cubic BAs (110) in F$\bar{4}$3m, 6.8 Å slab; DFT-r2SCAN; electron affinity: 4.8 eV
WMoIrAg (001) in Pmma, 9.8 Å slab; r2SCAN+SOC (remark: doubtful: it includes the strain energy of another functional's geometry); surface energy: 2.9 J/m²
HfZr3Zn8 in P3m1, neutral Zr vacancy (next to 3 Hf, 12 Zn and 1 Zr), 36-atom cell, from the pure elements; DFT-r2SCAN; defect formation energy: 1.8 eV
Sc$_4$AsTe$_4$ (010) in C2/m, 4.0 Å slab; r2SCAN+SOC; work function: 4.1 eV
Mn$_5$ZnGa$_4$ in P4/mmm; DFT-r2SCAN; net moment: 1.5 μB per atom
Sn5Se4 in P21/c, neutral Se vacancy (site 1 of 2), 36-atom cell, Sn-rich; DFT-r2SCAN (remark: doubtful: it includes the strain energy of another functional's geometry); defect formation energy: 0.8 eV
ScNi2Ge2 in I4/mmm, (100) surface, 5.8 Å film; SevenNet-l3i5 (machine-learned potential); surface energy: 1.2 J/m²
TaW2SnS8 in P3m1, neutral Ta-on-W antisite (site 2 of 2), 36-atom cell, from the pure elements; mBEEF (remark: doubtful: it includes the strain energy of another functional's geometry); defect formation energy: -1.1 eV
PtNi2Cu3 in P3m1, (11-20) surface, 5.2 Å film; MACE-MPA-0 (machine-learned potential); surface energy: 1.8 J/m²
ScIn$_3$C$_2$S$_2$ in R$\bar{3}$m; PET-OMat-S (machine-learned potential); bulk modulus: 103 GPa
CoNi$_5$ in Cmmm, nickel-site gold (site 2 of 3), 1 in every 30 substituted; DFT-PBEsol; substitution energy: 0.7 eV
Pb7S2Se5 in C2/m, Bi substituting for S, 1 in 6; DFT-HSE06 (remark: doubtful: it includes the strain energy of another functional's geometry); substitution energy: 2.4 eV